{"compound": "the reaction BBr2* → BBr* + Br* on Mo(321)", "method": "rev-vdW-DF2", "remark": "not checked against measurements", "reaction energy with each species adsorbed separately [eV]": -1.94}
{"compound": "reaction Ru(CH3)Cp(CO)2* → Ru(CH3)(CO)2* + (Cp)* on Ru(0001)", "method": "rev-vdW-DF2", "remark": "this method puts whole depositions too far uphill", "reaction energy with each species adsorbed separately [eV]": -0.98}
{"compound": "amorphous SiO₂ with 4.1 OH/nm²", "system": "reaction O-H* + O-Ru(EtCp)* → (O)2Ru* + EtCpH (later ligand exchange; following O-H* + Ru(EtCp)(dmpd) → O-Ru(EtCp)* + Hdmpd; the grafted Ru is bonded to one O and one OH of the surface; dmpd = 2,4-dimethylpentadienyl), slab model with a 1.45 nm² lateral cell", "method": "rev-vdW-DF2//r2SCAN+rVV10", "remark": "not checked against measurements; may be largely strain; one patch of a glass that a learned potential made", "ΔE to the non-interacting products (reaction energy) [eV]": 4.22, "surface reaction energy excluding product desorption [eV]": 0.61, "energy required to desorb the gaseous product [eV]": 3.61}